Calculated properties

We ran r2SCAN+DMFT at 600 K with a fixed double counting, paramagnetic on TiFe₂GaC₂ in P6₃/mmc, #194 (double counting: fixed, bands: r2scan, kelvin: 600) and found that its E_g (DMFT, paramagnetic) is 0.0 eV, its effective mass enhancement from dynamical mean-field theory is 1.30, its DMFT-calculated electronic heat capacity coefficient per f.u. is 10.0 mJ/(mol K²), its maximum persistent local magnetic moment along one axis in the paramagnetic state (DMFT) is 0.20 μB and its largest unscreened (instantaneous) local moment along one axis within DMFT is 1.68 μB. When Cr₂Si₅O₁₂ in P1, #1 is calculated with r2SCAN+U, the energy of the lowest non-ferromagnetic order relative to the ferromagnetic state is -244 meV per magnetic atom. We ran r2SCAN+rVV10 on AgAsSe₃ in C2, #5 and found that its net spin moment is 0.0 Bohr magnetons per atom. We ran r²SCAN on Ca₂La₃Ge₅ in Cmcm, #63 and found that its cell volume per atom is 26 Å^3/atom.